DFT results

We ran r2SCAN+rVV10 on sodium tetraiodoindate in P2_1/c and found that its pressure coefficient of the band gap dE_g/dP is -150 meV/GPa, its calculated volume deformation potential of the band gap a_V is 1.48 eV, its calculated hydrostatic deformation potential of the lowest direct gap (dE/d ln V) is 1.48 eV and its bulk modulus (K) is 9.9 GPa.

We ran r2SCAN on Cu2CdSiTe2S2 in C2 and found that its pressure coefficient of the band gap dE_g/dP is 55.8 meV/GPa, its calculated volume deformation potential of the band gap a_V is -3.63 eV, its calculated hydrostatic deformation potential of the lowest direct gap (dE/d ln V) is -3.63 eV and its bulk modulus (K) is 65.1 GPa.

We ran r2SCAN on NaCaLuH6 in P-6 and found that its pressure coefficient of the band gap dE_g/dP is 6.9 meV/GPa, its calculated volume deformation potential of the band gap a_V is -0.36 eV, its calculated hydrostatic deformation potential of the lowest direct gap (dE/d ln V) is -0.35 eV and its bulk modulus (K) is 51.9 GPa.

We ran r2SCAN+rVV10 on spinel Lu2MnSe4 and found that its pressure coefficient of the band gap dE_g/dP is -43.9 meV/GPa, its calculated volume deformation potential of the band gap a_V is 2.76 eV, its calculated hydrostatic deformation potential of the lowest direct gap (dE/d ln V) is 2.76 eV, its relative change in magnetic moment per unit volumetric strain, (dM/M)/(dV/V) is 0.07 and its bulk modulus (K) is 62.8 GPa.